First-principles data

We ran SevenNet-0+D3(BJ) (machine-learned potential) on In3Al2P2Sb3 (R3m) and found that its ΔH_f is -0.12 eV per atom.
We ran PET-OMAD-S (machine-learned potential) on HfSi2Zr (Amm2, #38) and found that its ΔH_f is -0.96 eV per atom.
We ran SG4 on MgPtCuGa (F-43m) and found that its ΔH_f is -0.47 eV per atom.
When AgAu2Sn (P4/mmm, #123) is calculated with r²SCAN, the ΔH_f is -0.04 eV per atom.
We ran SOGGA on Mo2N3Ti2 (C2/m, #12) and found that its ΔH_f is -1.20 eV per atom.
When Ru2Si (Fm-3m, #225) is calculated with GGA-PBEsol, the ΔH_f is -0.10 eV per atom.
We ran r2SCAN+SOC on CHf3N3Zr (Pm-3m, #221) (remark: doubtful: it includes the strain energy of another functional's geometry) and found that its ΔH_f is -1.75 eV per atom.
When Al3Cu2Pt (Cmmm, #65) is calculated with LDA (remark: doubtful: it includes the strain energy of another functional's geometry), the ΔH_f is -0.47 eV per atom.
We ran rSCAN on Ru2AlNi (Pmm2) (remark: doubtful: it includes the strain energy of another functional's geometry) and found that its ΔH_f is -0.22 eV per atom.
When InO4Sb (F-43m, #216) is calculated with HSE, the ΔH_f is -1.16 eV per atom.
When Cl6Cs2IrNa (Fm-3m, #225) is calculated with r²SCAN, the ΔH_f is -1.67 eV per atom.
When TiSi3C4 (P-4m2) is calculated with GGA-PBEsol, the ΔH_f is -0.14 eV per atom.